We ran hybrid DFT (HSE06) on the (Mg$_{\mathrm{Zr}}$ + Nb$_{\mathrm{Zr}}$) complex in monoclinic zirconium dioxide (lowest-energy structure taken separately for each charge) (remark: the pair may not be bound; not checked against measurements) and found that its relaxation volume (charge -3, Fermi level at the valence band top) is 2.1 Å³ and its relaxation volume (charge -3, Fermi level at the conduction band bottom) is 3.8 Å³.
We ran hybrid DFT (HSE06) on phosphorus at the silicon position neighboring vanadium at the silicon position in 4H-silicon carbide (P6$_{3}$mc, #186) (lowest-energy structure taken separately for each charge) (remark: not checked against measurements) and found that its relaxation volume (charge +1, Fermi level at the valence band top) is 1.0 Å³, its relaxation volume (charge +1, Fermi level at the conduction band bottom) is 1.4 Å³, its slope of the formation energy with tensile biaxial strain in the (001) plane (charge +1, Fermi level at the valence band top) is -94 meV/%, its slope of the formation energy with tensile strain under uniaxial stress along [100] (charge +1, Fermi level at the valence band top, minimum over orientations) is -61 meV/% and its slope of the formation energy with tensile strain under uniaxial stress along [100] (charge +1, Fermi level at the valence band top, maximum over orientations) is -24 meV/%.
When Ca on Al's site next to Mg on Al's site in wurtzite AlN (P63mc) (in its lowest form at each charge) is calculated with DFT (r2SCAN) (remark: not checked against measurements), the relaxation volume (charge -1, Fermi level at the valence band top) is 16.6 Å³, the relaxation volume (charge -1, Fermi level at the conduction band bottom) is 9.9 Å³, the slope of the formation energy with tensile biaxial strain in the (001) plane (charge -1, Fermi level at the valence band top) is -515 meV/%, the slope of the formation energy with tensile strain under uniaxial stress along [100] (charge -1, Fermi level at the valence band top, minimum over orientations) is -184 meV/% and the slope of the formation energy with tensile strain under uniaxial stress along [100] (charge -1, Fermi level at the valence band top, maximum over orientations) is -183 meV/%.
When the (Ba$_{\mathrm{Hf}}$ + F$_{\mathrm{i}}$) complex in monoclinic hafnia (lowest-energy structure taken separately for each charge) is calculated with DD-r2SCAN (remark: not checked against measurements), the relaxation volume (charge -1, Fermi level at the valence band top) is 18.6 Å³, the relaxation volume (charge -1, Fermi level at the conduction band bottom) is 17.3 Å³, the slope of the formation energy with tensile biaxial strain in the (001) plane (charge -1, Fermi level at the valence band top) is -476 meV/% and the slope of the formation energy with tensile strain under uniaxial stress along [100] (charge -1, Fermi level at the valence band top) is -127 meV/%.
We ran DD-r2SCAN on the (As$_{\mathrm{N}}$ + Be$_{\mathrm{Ga}}$) complex in alpha-gallium nitride (lowest-energy structure taken separately for each charge) (remark: not checked against measurements) and found that its relaxation volume (charge 0) is 8.7 Å³, its slope of the formation energy with tensile biaxial strain in the (001) plane (charge 0) is -148 meV/%, its slope of the formation energy with tensile strain under uniaxial stress along [100] (charge 0, minimum over orientations) is -61 meV/% and its slope of the formation energy with tensile strain under uniaxial stress along [100] (charge 0, maximum over orientations) is -44 meV/%.
When the (Cd$_{\mathrm{Ga}}$ + H$_{\mathrm{i}}$) complex in zinc-blende gallium phosphide (lowest-energy structure taken separately for each charge) is calculated with DFT (r2SCAN) (remark: not checked against measurements), the relaxation volume (charge 0) is 17.7 Å³, the slope of the formation energy with tensile biaxial strain in the (001) plane (charge 0) is -111 meV/%, the slope of the formation energy with tensile strain under uniaxial stress along [110] (charge 0, minimum over orientations) is -56 meV/% and the slope of the formation energy with tensile strain under uniaxial stress along [110] (charge 0, maximum over orientations) is -53 meV/%.
We ran hybrid DFT (HSE06) on the (Ca$_{\mathrm{Ga}}$ + H$_{\mathrm{i}}$) complex in monoclinic gallium(III) oxide (lowest-energy structure taken separately for each charge) (remark: not checked against measurements) and found that its relaxation volume (charge 0) is 13.3 Å³, its slope of the formation energy with tensile biaxial strain in the (001) plane (charge 0) is -256 meV/% and its slope of the formation energy with tensile strain under uniaxial stress along [100] (charge 0) is -80 meV/%.
When Au on Si's site next to Te on Si's site in diamond cubic Si (Fd-3m) (in its lowest form at each charge) is calculated with DFT (r2SCAN), the relaxation volume (charge 0) is 16.5 Å³, the slope of the formation energy with tensile biaxial strain in the (001) plane (charge 0, minimum over orientations) is -166 meV/%, the slope of the formation energy with tensile biaxial strain in the (001) plane (charge 0, maximum over orientations) is -106 meV/%, the slope of the formation energy with tensile strain under uniaxial stress along [110] (charge 0, minimum over orientations) is -103 meV/% and the slope of the formation energy with tensile strain under uniaxial stress along [110] (charge 0, maximum over orientations) is -25 meV/%.